At the PBEsol level, a Ge substitutional on Al (site 2 of 2) in Ru₂Ir₂CuAl₃ intermetallic (#119) (16.7% Ge) (remark: doubtful) shows a density of electronic states g(E) within roughly 0.4 eV on either side of the Fermi level of 0.665 states/eV per atom.